W(110) (clean surface), reaction Ru(EtCp)2 → C14H17Ru* + H* (by C-H scission; Ru(EtCp)2 = bis(ethylcyclopentadienyl)ruthenium) at a full inhibitor layer of aniline (bound by aniline → C6H6N* + ½ H2; 2.7 per nm²), 1.48 nm² periodic slab, gas held at 10 Pa | transition-state theory on r2SCAN+rVV10 (remark: not checked against measurements; assumes that the H is carried off; the inhibitors move aside, over an unknown barrier; with estimated vibrations) | log₁₀ of the net reaction rate per surface site (s⁻¹) at 150 °C, side reactions ignored: -3.5 | log₁₀ of the net reaction rate per surface site (s⁻¹) at 250 °C, side reactions ignored: -3.2 | log₁₀ of the net reaction rate per surface site (s⁻¹) at 350 °C, side reactions ignored: -2.9
TiN(100) (clean surface), reaction [C7H5O2]* + Ru(tmm)(CO)3 → [C7H5O2]Ru(tmm)(CO)2* + CO (Ru(tmm)(CO)3 = tricarbonyl(trimethylenemethane)ruthenium) at a full inhibitor layer of benzoic acid (bound by PhCOOH → C7H5O2* + ½ H2; 5.6 per nm²), 1.78 nm² periodic slab, gas held at 10 Pa | transition-state theory on r2SCAN+rVV10 (remark: not checked against measurements; a structure isn't fully relaxed; from a constrained structure, not a true saddle; its electronic state is in doubt; other bonds change too; the final products' energy is unknown; with estimated vibrations) | log₁₀ of the net reaction rate per surface site (s⁻¹) at 150 °C, side reactions ignored: -185.7 | log₁₀ of the net reaction rate per surface site (s⁻¹) at 250 °C, side reactions ignored: -150.7 | log₁₀ of the net reaction rate per surface site (s⁻¹) at 350 °C, side reactions ignored: -126.8